Calculated properties

HSE06 run on SrSiTeO6 (11-22) surface (#149), O termination above O, from the bulk band edges finished: conduction band minimum below the vacuum level = 3.0 eV
r2SCAN run on ordered Mg0.8Cd0.2S (11-20) surface (#156), Mg4CdS5 termination above Mg4CdS5, from the bulk band edges finished: conduction band minimum below the vacuum level = 3.5 eV
r2SCAN run on Na3Th(PO4)(P2O7) (#2), (0 1 0) surface, O termination above a half-occupied layer of Na and O, from the bulk band edges finished: conduction band minimum below the vacuum level = 1.3 eV
HSE06 run on ordered Mg0.75Hg0.25Se (2 1 0) surface (#215), Hg (out of MgHg) termination above Se, a half-occupied layer of Mg and Se, from the bulk band edges finished: conduction band minimum below the vacuum level = 4.1 eV
HSE06 run on AgAl(SO4)2 (1 1 0) surface (#12), a half-occupied layer of O termination above S, a half-occupied layer of O and 2 O, from the bulk band edges finished: conduction band minimum below the vacuum level = 4.6 eV
HSE06 run on ZnBe3Se4 (P-43m), (110) surface, ending in ZnBeSe2 over Se, from the bulk band edges finished: conduction band minimum below the vacuum level = 2.7 eV
HSE06 run on monoclinic Li2Mn(SO4)2 (1 0 0) surface, O (out of SO) termination above S (out of SO) and O, from the bulk band edges finished: conduction band minimum below the vacuum level = 3.3 eV
r2SCAN+rVV10 run on Co(C4H6N8)(N3)2 (0 1 -1) surface (#2), HN3 termination above CHN3, from the bulk band edges finished: conduction band minimum below the vacuum level = 3.7 eV